DFT results

rev-vdW-DF2//r2SCAN+rVV10 run on Si0.5Ge0.5(100)-(2×1), with one H on each dimer atom, etch step (*Si)2(*SiH)GeH + HF(g) → (*Si)2GeHF + *SiH2 (HF breaking the Ge-Si dimer bond), starting geometry around one Ge atom: Ge-H bond of 1.54 Å, Ge-Si bonds of 2.40, 2.41 and 2.44 Å, in a cell of 1.22 nm² (remark: r2SCAN+rVV10 missed its lab check on barriers; one random arrangement of the alloy) finished: Ea from the adsorbed state = 1.39 eV, ETS − E_separated reactants = 1.26 eV, Eb,rev = 1.62 eV, max_(i<j) (Ej − Ei) along the reaction path = 1.39 eV
HSE06-D3(BJ)//r2SCAN+rVV10 run on otherwise H-terminated Si(111), reaction SiCl4(g) → SiCl3* + Cl* (dissociative adsorption) at two neighbouring top atoms (bare Si and bare Si), surface cell area 1.15 nm² (remark: r2SCAN+rVV10 missed its lab check on barriers) finished: Ea from the adsorbed state = 0.44 eV, ETS − E(separated reactants) = -0.09 eV, energy barrier of the reverse step = 2.80 eV, ΔE‡_overall, largest rise from any state to a subsequent one = 0.44 eV
RPBE//r2SCAN+rVV10 run on hydroxylated (101) face of α-cristobalite (SiO2) bearing 4.9 Q³ silanols per nm², etch step (*O)3Si(OCH3) + HCl(g) → (*O)2SiCl(OCH3) + *OH (HCl breaking the Si-O back bond), 1.63 nm² supercell (remark: r2SCAN+rVV10 missed its lab check on barriers) finished: Ea (from the adsorbed state) = 1.69 eV, energy of the transition state with respect to the infinitely separated reactants = 1.58 eV, Ea (reverse) = 0.33 eV
optB88-vdW//r2SCAN+rVV10 run on bare Ru(0001) surface, reaction C5H7O2* + H2O → Hacac + OH* at a full inhibitor layer of acetylacetone (enol) (bound by Hacac → C5H7O2* + ½ H2; 2.5 per nm²), 1.57 nm² surface unit cell (remark: r2SCAN+rVV10 missed its lab check on layers' densities and losses; a higher saddle may lie on the way) finished: activation barrier relative to the adsorbed state = 0.68 eV, energy of the transition state with respect to the separated reactants = 0.21 eV
RPBE//r2SCAN+rVV10 run on bare W(110), reaction Hf(MeCp)2Me(OMe) → Hf(MeCp)2(OMe)* + Me* (Hf(MeCp)2Me(OMe) = methoxo(methyl)bis(methylcyclopentadienyl)hafnium), 1.13 nm² cell (remark: r2SCAN+rVV10 missed its lab check on barriers; a lower path may exist; crowded by its periodic images; the adsorbed molecule has a nearly broken bond; the saddle may be that of another motion) finished: activation barrier relative to the adsorbed state = -0.03 eV
rev-vdW-DF2//r2SCAN+rVV10 run on amorphous Si3N4 surface with 4.3 NH2 nm⁻² and 4.3 NH nm⁻², reaction C3H8Cl2NSi* + H* → C3H9Cl2NSi at a full inhibitor layer of trichloro(propyl)silane (bound by Si(nPr)Cl3 + H* → SiC3H7Cl2* + HCl; 2.6 per nm²), 1.16 nm² surface unit cell (remark: r2SCAN+rVV10 missed its lab check on layers' densities and losses; its edge-sharing tetrahedra may be unusually reactive; one patch of a glass that a learned potential made; the slab has a lower form) finished: activation energy = 2.57 eV
RPBE//r2SCAN+rVV10 run on H-terminated Si(001)-(2×1) apart from the reaction site, with one subsurface C atom directly below the reaction site, reaction Cl* + H* → HCl(g) (recombinative desorption) at the two atoms of one dimer (Si-Cl and Si-H), surface cell area 2.36 nm² (remark: r2SCAN+rVV10 missed its lab check on barriers; no saddle was found) finished: activation barrier = 2.49 eV
optB88-vdW//r2SCAN+rVV10 run on TiN (100), bare, reaction IiPr → C9H15N2* + H* (by C-H scission, with the H going to the surface's N; IiPr = 1,3-diisopropylimidazol-2-ylidene), 1.16 nm² surface unit cell (remark: r2SCAN+rVV10 missed its lab check on barriers; crowded by its periodic images) finished: activation barrier relative to the adsorbed state = 1.19 eV, energy of the transition state with respect to the separated reactants = -0.61 eV